DFT results

CsGeBrCl2 in Cm / PET-OMat-S (machine-learned potential) / shear modulus (VRH average): 5.13 GPa / modulus of elasticity (Hill average): 12.84 GPa / highest zone-center phonon frequency of the computed cell: 238.1 cm⁻¹ / alloy formation enthalpy from the R3m parent compounds CsGeCl3 and CsGeBr3: 1.119 meV per atom / νH: 0.252 / longitudinal acoustic velocity (polycrystalline average): 2.162 km s⁻¹
cubic aluminum antimonide, (1 1 0) surface, 15.4 Å thick film / PET-MAD-S 1.6+D3(BJ) (machine-learned potential) / surface formation energy: 0.78 J/m2
BaAg2Se2 in I4/mmm, neutral silver monovacancy, pure-element reservoirs, 25-atom supercell / PBE+D3 (remark: doubtful: it includes the strain energy of another functional's geometry) / defect formation enthalpy ΔHf: 0.89 eV
ordered BiSbS1.5Te1.5, 2D form / hybrid DFT (HSE06) / ionization energy: 5.72 eV